First-principles data

a-InGaZnO$_4$, Zn atom (bonded to 4 O; 2.31 Å from the defect) at interstitial H (charge -1; as a hydroxyl; nearest metals Zn at 2.3 Å, Ga at 2.3 Å, Ga at 2.5 Å, Ga at 2.6 Å and Zn at 2.9 Å) | LAK on r2SCAN geometries (remark: such values missed their lab check; a learned potential made the glass; it may ionize in a larger cell; metals trap two of the electrons, and in HSE06 such forms are almost never as stable as charge +1) | ⁶⁷Zn NMR quadrupolar coupling parameter C_Q: -15.7 MHz